WVS2Se2 (P3m1), biaxially strained by +3% in the (0001) plane, cell otherwise fixed by PBE+D3(BJ) => density of states within about 0.2 eV of the Fermi energy 0.297 states/eV per atom, spin polarisation of the electronic states near the Fermi level -52.73 %, maximum spin magnetic moment on a single atom 0.776 Bohr magnetons, E_strain 22.97 meV per atom, average in-plane stress (tensile positive) 6.441 GPa
GaIn3O6 (Pm), +3% [100] uniaxial strain by HSE06@PBE => theoretical smallest valence-to-conduction band gap at the same k-point 2.518 eV
TaNbO5 (I4mm), under an applied pressure of 4 GPa by DFT-PBE => theoretical smallest valence-to-conduction band gap at the same k-point 1.398 eV
Fe6PdNi (P4/mmm), -1.5% isotropic strain within the (001) plane by DFT-PBEsol => cell volume per atom 11.7 Å³/atom
anatase-type ZrO2, -1.5% [001] uniaxial strain by GW (G₀W₀@PBEsol) => theoretical energy band gap 5.66 eV [expt.: unstrained ZrO2 (phase not stated): band gap 5.8 eV (indirect)]
Al5P3Sb2 (R3m) by DFT-PBE => enthalpy of formation -0.36 eV per atom
WMo (Cmmm), -2.4% biaxial strain in the (001) plane by WC => density of states within about 0.2 eV of the Fermi energy 0.551 states/eV per atom, E_strain 29.86 meV per atom, average in-plane stress (tensile positive) -13.14 GPa
ScAlO3 (R3m) by DFT-PBEsol => θD from the mean sound velocity 766.0 K